Simulation summary

Task: estimate the DFT-r2SCAN result for the Ag2InGaS4(211) surface (space group I-4, no. 82).
Answer: surface formation energy 0.56 J m⁻²

Q: What does DFT-r2SCAN give for the Cu2MgSiS4(110) surface (space group Pmn2_1, no. 31)?
A: The surface formation energy is 0.39 J m⁻².

Task: estimate the DFT-r2SCAN result for the Sc16CrAl47(110) surface (space group I4/mmm, no. 139).
Answer: surface formation energy 1.46 J m⁻²

Task: estimate the DFT-r2SCAN result for the Hf3Al3C(111) surface (space group Fd-3m, no. 227).
Answer: surface formation energy 1.84 J m⁻²

Task: estimate the DFT-r2SCAN result for the (01-12) surface of Y4Zn3In (space group R-3m).
Answer: surface formation energy 1.21 J m⁻²

Q: What does DFT-r2SCAN give for the HoMn6Ge6(10-11) surface (space group P6/mmm, no. 191)?
A: The surface formation energy is 1.38 J m⁻².

Q: What does r2SCAN+rVV10 give for the (100) surface of SrInBi2 (space group P4/nmm) (remark: perhaps lowered by a distortion)?
A: The surface formation energy is 0.42 J m⁻².

Q: What does DFT-r2SCAN give for the (101) surface of MnTaNbO6 (space group P21212) (remark: perhaps lowered by a distortion)?
A: The surface formation energy is 1.05 J m⁻².